Simulation summary

Q: What does r²SCAN+rVV10 give for Sr2In2Bi2As [C2/m]?
A: The nearest neighbours (In–As) is 2.66 Å, the nearest neighbours (Sr–As) is 3.07 Å and the nearest neighbours (In–Bi) is 3.14 Å.

Task: estimate the r²SCAN+rVV10 result for BiP [C2/m].
Answer: nearest neighbours (P–P) 2.21 Å and nearest neighbours (Bi–P) 2.70 Å

Task: estimate the r²SCAN+U result for NaMgFe(SO4)3 [R-3].
Answer: nearest neighbours (S–O) 1.45 Å, nearest neighbours (Fe–O) 1.96 Å, nearest neighbours (Mg–O) 2.02 Å and nearest neighbours (Na–O) 2.41 Å

Q: What does r²SCAN give for PdCu<sub>6</sub>Au<sub>5</sub> [Immm]?
A: The nearest neighbours (Cu–Au) is 2.66 Å and the nearest neighbours (Pd–Cu) is 2.67 Å.

Task: estimate the r²SCAN+rVV10 result for NaLi2SbCl8 [P-1].
Answer: nearest neighbours (Li–Cl) 2.29 Å, nearest neighbours (Sb–Cl) 2.38 Å and nearest neighbours (Na–Cl) 2.60 Å

Q: What does r²SCAN give for Cu<sub>4</sub>AuGe [Imma]?
A: The nearest neighbours (Cu–Ge) is 2.46 Å, the nearest neighbours (Cu–Cu) is 2.55 Å and the nearest neighbours (Cu–Au) is 2.65 Å.

Task: estimate the r²SCAN result for La5CoAg [C2/c].
Answer: nearest neighbours (La–Co) 2.44 Å and nearest neighbours (La–Ag) 3.07 Å

Q: What does r²SCAN+rVV10 give for CaLa<sub>2</sub>Se<sub>4</sub> [I-42d]?
A: The nearest neighbours (Ca–Se) is 2.99 Å and the nearest neighbours (La–Se) is 3.01 Å.